Formula  Case  Method  Remark  ¹⁷O quadrupole coupling C_Q (eQV_zz/h) [MHz]  EFG asymmetry parameter η
amorphous InGaZnO4 of low density (4.75 g/cm³)  O atom (bonded to 3 Ga; to 2 Ga and 1 Zn without the defect; 3.89 Å from the defect) at interstitial H (charge +1; as a hydroxyl; nearest metals Zn at 2.4 Å, Zn at 2.4 Å, Ga at 2.7 Å, In at 2.9 Å and Zn at 3.4 Å)  r²SCAN  such values missed their lab check; a learned potential made the glass; the sign means little, as η is near 1  -5.06  0.95